First-principles data

Crystal & Case & Functional & Remark & Result \\
\hline
a bilayer of WSSe (S-W-Se from the bottom) on WSSe (Se-W-S from the bottom) sliding from AbA BcB to AbA CaC stacking & under a vertical pressure of 1 GPa, sites lettered from the bottom, anions in capitals & rev-vdW-DF2 & not checked against measurements & in-plane lattice constant held at the single-layer value 3.234 Å; change in the potential step ΔV = V(vacuum above) − V(vacuum below) 179.6 mV; switchable 2D polarization (half the absolute change in out-of-plane dipole moment per unit area) 0.795 pC/m; 2D elastic stiffness constant C11 of the monolayer 137.3 N/m; 2D elastic stiffness constant C12 of the monolayer 26.4 N/m \\
bilayer of GaSe-type GaInS2 (S-In-Ga-S from the bottom) on GaSe sliding from AbbA BaaB to AbbA CbbC stacking & registry given bottom first, anions in caps, strained to a shared lattice constant a & r2SCAN+rVV10 & not checked against measurements & unit cell length a 3.731 Å; in-plane biaxial strain of the GaSe layer -0.54 %; biaxial strain of the GaSe-type GaInS2 (S-In-Ga-S from the bottom) layer 0.57 %; magnitude of the electrostatic potential step across a lone GaSe-type GaInS2 layer on this lattice 0.378 V; change in the potential step ΔV = V(vacuum above) − V(vacuum below) 13.2 mV; switchable 2D polarization (half the absolute change in out-of-plane dipole moment per unit area) 0.058 pC/m \\
5L MoSe2 with layer sequence AbA–BcB–CaC–BcB–CaC (bottom to top) & stacking written from the bottom layer up, anion sites capitalized & r2SCAN+rVV10 & - & in-plane lattice constant held at the single-layer value 3.302 Å; Δφ (electrostatic potential in vacuum, above minus below) -98.1 mV; out-of-plane 2D polarisation (positive upwards) -0.869 pC/m \\
bilayer of HfSSe (S-Hf-Se from the bottom) on HfSSe (Se-Hf-S from the bottom) sliding from AcB CaB to AcB AbC stacking & stacking written from the bottom layer up, anion sites capitalized & DFT-LDA & not checked against measurements & in-plane lattice constant held at the single-layer value 3.618 Å; change in the potential step ΔV = V(vacuum above) − V(vacuum below) 78.4 mV; switchable 2D polarization (half the absolute change in out-of-plane dipole moment per unit area) 0.347 pC/m; interlayer sliding barrier 10.39 meV per unit cell; sliding barrier per area ΔE/A 0.916 meV Å⁻²; peak interlayer shear stress τ_max 222 MPa \\
HfSSe(S-Hf-Se)/HfSe2 on sliding AbC AbC → AbC BcA, HfSSe on top and its atoms listed from the bottom & registry given bottom first, anions in caps, strained to a shared lattice constant a & optB86b-vdW & not checked against measurements & unit cell length a 3.698 Å; change in the potential step ΔV = V(vacuum above) − V(vacuum below) -56.4 mV; switchable 2D polarization (half the absolute change in out-of-plane dipole moment per unit area) 0.250 pC/m \\
a 6-layer stack of BN in Ab Bc Ca Bc Ab Bc stacking & sites lettered from the bottom, anions in capitals & DFT-LDA & not checked against measurements & in-plane lattice constant held at the single-layer value 2.489 Å; Δφ (electrostatic potential in vacuum, above minus below) 151.1 mV; out-of-plane 2D polarisation (positive upwards) 1.338 pC/m \\
bilayer of GaSe-type Ga2SSe (S-Ga-Ga-Se from the bottom) on GaSe sliding from AbbA BaaB to AbbA CbbC stacking & registry given bottom first, anions in caps, strained to a shared lattice constant a & r2SCAN+rVV10 & not checked against measurements & unit cell length a 3.706 Å; in-plane biaxial strain of the GaSe layer -1.19 %; biaxial strain of the GaSe-type Ga2SSe (S-Ga-Ga-Se from the bottom) layer 1.15 %; magnitude of the electrostatic potential step across a lone GaSe-type Ga2SSe layer on this lattice 0.219 V; change in the potential step ΔV = V(vacuum above) − V(vacuum below) 6.5 mV; switchable 2D polarization (half the absolute change in out-of-plane dipole moment per unit area) 0.029 pC/m \\